Computed values

Q: What does MS-PBEl give for FeRh6Pt (space group P4/mmm)?
A: The average DOS within approximately ±0.4 eV of the Fermi level is 1.171 states/eV per atom and the largest on-site spin moment is 3.149 μ_B.

Task: estimate the r2SCAN-L result for In_Sn^0 in tetragonal In9GaSn2 (space group P4/mmm, No. 123) (24 atoms/cell).
Answer: average DOS within approximately ±0.4 eV of the Fermi level 0.492 states/eV per atom

Task: estimate the DFT-PBEsol result for V_Ru^0 (14-fold site) in hexagonal Ru5Si3 (space group P63/mcm, No. 193) (32 atoms/cell).
Answer: average DOS within approximately ±0.4 eV of the Fermi level 0.690 states/eV per atom

Q: What does DFT-PBEsol give for tetragonal YAuGa6 (space group P4/mmm, No. 123)?
A: The average DOS within approximately ±0.4 eV of the Fermi level is 0.260 states/eV per atom.

Task: estimate the DFT-r2SCAN result for A15 W.
Answer: average DOS within approximately ±0.4 eV of the Fermi level 0.368 states/eV per atom

Task: estimate the r2SCAN+SOC result for tetragonal IrAgCu6 (space group P4/mmm, No. 123).
Answer: average DOS within approximately ±0.4 eV of the Fermi level 0.561 states/eV per atom

Q: What does SOGGA give for Cd substituting for Au in Au (space group Fm-3m) (1 in 27) (remark: doubtful)?
A: The average DOS within approximately ±0.4 eV of the Fermi level is 0.318 states/eV per atom.

Q: What does r2SCAN+D3(BJ) give for hexagonal TaSe2 (space group P-6m2, No. 187)?
A: The average DOS within approximately ±0.4 eV of the Fermi level is 0.637 states/eV per atom.

Q: What does DFT-r2SCAN give for Cd_Pt in fluorite-type PtIn2 (12.5% Cd substitution)?
A: The average DOS within approximately ±0.4 eV of the Fermi level is 0.387 states/eV per atom.

Q: What does DFT-PBEsol give for vanadium incorporated on the Ru sublattice in modified-fluorite RuO2 (1 out of 8)?
A: The average DOS within approximately ±0.4 eV of the Fermi level is 0.629 states/eV per atom.

Task: estimate the N12 result for Nb_i^0 in rhombohedral Nb2VWC3 (space group R3m, No. 160) (28 atoms/cell) (remark: doubtful: a label or description may not fit the structure that was computed).
Answer: average DOS within approximately ±0.4 eV of the Fermi level 0.468 states/eV per atom

Q: What does DFT-r2SCAN give for Cu substituting for Ni in HfNbNiGe2 (space group C2/m) (1 in 6)?
A: The average DOS within approximately ±0.4 eV of the Fermi level is 0.454 states/eV per atom.

Q: What does HISS give for Ni_Cu in hexagonal V4AuCuC2 (space group P-6m2, No. 187) (1 out of 4)?
A: The average DOS within approximately ±0.4 eV of the Fermi level is 0.461 states/eV per atom.

Task: estimate the DFT-PBEsol result for a neutral Zr vacancy in Zr2BTe (space group P63/mmc) (32-atom cell).
Answer: average DOS within approximately ±0.4 eV of the Fermi level 0.491 states/eV per atom

Task: estimate the OFR2 result for Zn substituting for Cu (8-fold site) in YCu3Ga2 (space group Cmmm) (1 in 18).
Answer: average DOS within approximately ±0.4 eV of the Fermi level 0.352 states/eV per atom

Task: estimate the DFT-HSE06 result for V_Ni^0 (site 3 of 3) in tetragonal Ca2Ni3P4 (space group P-4m2, No. 115) (36 atoms/cell).
Answer: average DOS within approximately ±0.4 eV of the Fermi level 0.342 states/eV per atom

Q: What does DFT-r2SCAN give for rhombohedral Ca2RuZn3 (space group R-3m, No. 166)?
A: The average DOS within approximately ±0.4 eV of the Fermi level is 0.474 states/eV per atom.

Q: What does DFT-PBEsol give for V_Ti^0 (site 3 of 4) in tetragonal Ti8CN3 (space group P-4m2, No. 115) (24 atoms/cell)?
A: The average DOS within approximately ±0.4 eV of the Fermi level is 0.683 states/eV per atom.

Task: estimate the vdW-DF-cx result for monoclinic CuPdAu10 (space group C2/m, No. 12).
Answer: average DOS within approximately ±0.4 eV of the Fermi level 0.311 states/eV per atom

Task: estimate the r2SCAN+rVV10 result for Cl substituting for S (site 2 of 5) in Nb2W2S5Se3 (space group Pm) (1 in 10).
Answer: average DOS within approximately ±0.4 eV of the Fermi level 0.397 states/eV per atom

Task: estimate the MVS result for L12 Ni3Sn (space group Pm-3m).
Answer: average DOS within approximately ±0.4 eV of the Fermi level 0.837 states/eV per atom

Q: What does DFT-HSE06 give for Mo substituting for Ti in TiTa2NiSi4 (space group Pmm2) (1 in 4)?
A: The average DOS within approximately ±0.4 eV of the Fermi level is 0.392 states/eV per atom.

Q: What does HISS give for V_Sr^0 (next to 3 Pd) in tetragonal Sr8Pd5Au (space group I-4, No. 82) (28 atoms/cell)?
A: The average DOS within approximately ±0.4 eV of the Fermi level is 0.349 states/eV per atom.

Q: What does LDA (VWN) give for W_Ca in infinite-layer CaCuO2 (25% W substitution)?
A: The average DOS within approximately ±0.4 eV of the Fermi level is 0.410 states/eV per atom.

Task: estimate the DFT-HSE06 result for orthorhombic Mg5Zn2In (space group Fmmm, No. 69).
Answer: average DOS within approximately ±0.4 eV of the Fermi level 0.341 states/eV per atom

Q: What does TASK give for tetragonal TaMo (space group P4mm, No. 99)?
A: The average DOS within approximately ±0.4 eV of the Fermi level is 0.631 states/eV per atom.

Q: What does DFT-r2SCAN give for Cu_Pt (site 2 of 4) in tetragonal Zr2Pt9Sn (space group P4/mmm, No. 123) (1 out of 18)?
A: The average DOS within approximately ±0.4 eV of the Fermi level is 0.269 states/eV per atom.

Q: What does mBEEF give for a neutral Ag vacancy (next to 11 Ag and 1 Cr) in CrAg8 (space group I4/mmm) (27-atom cell)?
A: The average DOS within approximately ±0.4 eV of the Fermi level is 0.280 states/eV per atom, the net spin magnetic moment per cell is 13.92 μ_B and the largest on-site spin moment is 4.141 μ_B.

Task: estimate the rMS-RPBEl result for hexagonal Ti4AuAsN2 (space group P-6m2, No. 187).
Answer: average DOS within approximately ±0.4 eV of the Fermi level 0.481 states/eV per atom

Task: estimate the DFT-PBEsol result for Ir substituting for Rh (4-fold site) in MnRh5Se8 (space group I-4m2) (1 in 10).
Answer: average DOS within approximately ±0.4 eV of the Fermi level 0.516 states/eV per atom, spin polarization ratio near the Fermi energy 3.55 %, net spin magnetic moment per cell 4.738 μ_B and largest on-site spin moment 3.224 μ_B

Task: estimate the DFT-r2SCAN result for K_La (14-fold site) in tetragonal La4YCu5 (space group P4/mmm, No. 123) (12.5% K substitution).
Answer: average DOS within approximately ±0.4 eV of the Fermi level 0.839 states/eV per atom

Q: What does vdW-DF-cx give for Mo_Nb (next to 4 Ge, 4 Nb, 4 Ni and 1 Si) in tetragonal Nb2Ni2GeSi (space group P4mm, No. 99) (1 out of 8)?
A: The average DOS within approximately ±0.4 eV of the Fermi level is 0.687 states/eV per atom.